| compound | space group | system | theory | remark | result |
|---|---|---|---|---|---|
| SnAg₂Pd₉ | No. 123 | Sn-119 Mossbauer data | DFT-r2SCAN | - | isomer shift at Sn nuclei (CaSnO₃ or SnO₂ standard) 1.51 mm/s; electric quadrupole splitting at the tin nucleus 0.28 mm/s; EFG V_zz (Sn) -3.35 ×10²¹ V/m²; asymmetry parameter of the electric field gradient at Sn 0.00 |
| Sc4RhPd2Ag | R-3m | - | DFT-r2SCAN | - | bulk modulus B_0 116 GPa |
| SnNpInCl₆ | No. 163 | - | r²SCAN+rVV10 | - | m_h* (ab plane) 34 m_e; hole eff. mass (c direction) 42 m_e |
| ZnIrCoTi | No. 216 | - | DFT-r2SCAN | - | computed E_g 0.00 eV |
| NbPd2Pt | I4/mmm | - | DFT-r2SCAN | - | Nb 4d PDOS per atom integrated over occupied states 4.0; band center ε_4d − E_F of occupied Nb states -3.24 eV; Pd 4d PDOS per atom integrated over occupied states 9.2; band center ε_4d − E_F of occupied Pd states -3.42 eV; Pt 5d PDOS per atom integrated over occupied states 8.9; band center ε_5d − E_F of occupied Pt states -3.72 eV |
| Na5TaO5 | C2/c | - | DFT-r2SCAN | - | hole eff. mass (7° from bc-plane normal) 4.7 m_e; hole eff. mass (7° from c) 20 m_e; effective mass of holes in the b direction 37 m_e |
| Cu₂Ca₃Sb₃ | No. 63 | - | DFT-r2SCAN | - | volume-normalized absorption cross section of a small nanosphere in water (400–700 nm) 10 μm²/μm³; volume-normalized absorption cross section of a small nanosphere in water (700–1350 nm) 5.4 μm²/μm³ |
| ZnTbCsTeSe₂ | No. 63 | - | r²SCAN+rVV10 shifted to the HSE06 gap | 4f levels left out | energy at which direct absorption first reaches 1 per micrometre 3.19 eV; computed excess of the optical onset over the energy gap 0.53 eV; energy at which direct absorption first reaches 10 per micrometre 3.59 eV; direct optical absorption coefficient α at λ = 589 nm 0.00 per μm; limiting efficiency of a 0.5-micrometre-thick solar cell based on the direct absorption spectrum 3.8 % |